DFT results

Formula; Case; Method; Remark; A_iso(¹⁷⁷Hf) [MHz]; ¹⁷⁷Hf anisotropic hyperfine parameter b (A∥ = a + 2b) [MHz]
monoclinic HfO2; (Li_i + N_O) complex, charge +1, spin 1/2, on the O site with 3 Hf at a mean 2.08 Å, about C1 symmetry, nucleus: Hf with 6 O at 2.07 to 2.23 Å, 1 N at 2.15 Å and 1 Li at 2.46 Å, 2.15 Å from the atom with the most spin; PBEsol on HSE06 geometries; "this charge is never the stable one; the isotropic part lacks core polarization"; -14.2; -0.67